Calculated properties

crystal	symmetry	method	calculated onset above band gap [eV]	onset of direct absorption at 10 per μm [eV]	direct absorption at 589 nm [per μm]	efficiency of an ideal solar cell 0.5 μm thick by direct absorption [%]
La2YNpO8	P2/m	r2SCAN shifted to the HSE06 gap	0.37	2.86	0.00	13.9